Simulation summary

Calculations on SiTe2 in I-43m (no spin) with r²SCAN+rVV10 yield a formation energy of -0.01 eV/atom.
With r²SCAN, we obtain for LiZr₂N₃ in No. 71 a formation energy of -1.71 eV/atom.
Calculations on GaB₂₆As₂₇ in No. 119 with r²SCAN yield a formation energy of -0.09 eV/atom.
With r²SCAN+rVV10, we obtain for In₈AlAs₉ in No. 36 a formation energy of -0.38 eV/atom.
Calculations on PbI₂ in No. 227 with r²SCAN+rVV10 yield a formation energy of -0.73 eV/atom. As measured, PbI2 (P-3m1) has a formation enthalpy of -175.48 kJ/mol (298 K).
Calculations on AgAuF₄ in No. 36 with r²SCAN+rVV10 yield a formation energy of -1.25 eV/atom.
Calculations on InSiS3 in P-31m with optB86b-vdW yield a formation energy of -0.63 eV/atom.
Calculations on PaPdIn₅ in No. 123 with r²SCAN yield a formation energy of -0.37 eV/atom.